Formula  Space group  Case  Method  Median MFP of heat-carrying phonons [nm]  Median vg (heat carriers) [km s⁻¹]  Median relaxation time of heat-carrying phonons [ps]
Ga₄AsP₃  #215  600 K  r2SCAN  160  3.0  51